First-principles data

Ag2VAsO6 (P-1), Hf substituting for vanadium, 1 in 4 by HSE06 => computed largest spacing between adjacent energy levels near the Fermi level 1.615 eV, computed E_gap (HOMO-LUMO) 0.866 eV, total magnetization of the cell 1 Bohr magnetons, largest atomic spin magnetic moment 0.325 Bohr magnetons
post-perovskite NaZnF3 (Cmcm), neutral H interstitial, 30-atom cell by LMBJ (remark: doubtful) => total magnetization of the cell 1 Bohr magnetons
Mg3YCu3 (P63/m), (0001) facet, 10.9 Å film by HSE06 => computed band gap 0.00 eV
Y4AgZn (P4/mmm), neutral Y-on-Zn antisite defect, 24-atom cell by SOGGA => density of states within about 0.4 eV of the Fermi energy 1.263 states/eV per atom
Ba4SrAu (P21/m), (010) facet, 16.7 Å film by MACE-MPA-0 (machine-learned potential) => surface energy per unit area 0.24 J m-2
ZrTiSi4 (Pmma) by TM => density of states within about 0.4 eV of the Fermi energy 0.295 states/eV per atom
ScZrRuAg (P4mm), neutral Ru vacancy, 32-atom cell, from the pure elements by HSE06 (remark: doubtful: it includes the strain energy of another functional's geometry) => formation enthalpy 2.47 eV
UMn4P2 (P42/mnm), (001) facet, 5.4 Å film by PBEsol+SOC (remark: doubtful) => work function Φ 3.91 eV
Rb2NiS2 (Immm), (100) surface, 10.3 Å film by HISS => electron affinity 1.32 eV
W6IrAl (Pm-3), Sn substituting for Al, 1 in 4 by SCAN => density of states within about 0.4 eV of the Fermi energy 0.697 states/eV per atom
Fe4PtPd (F-43m), Au substituting for Fe, 1 in 16 by PBEsol => density of states within about 0.4 eV of the Fermi energy 0.843 states/eV per atom, spin polarization near the Fermi level -13.91 %, total magnetization of the cell 38.45 Bohr magnetons, largest atomic spin magnetic moment 2.452 Bohr magnetons
PdNi5 (P-3m1), (10-10) facet, 8.8 Å film by LDA (remark: doubtful: it includes the strain energy of another functional's geometry) => surface energy per unit area 2.47 J m-2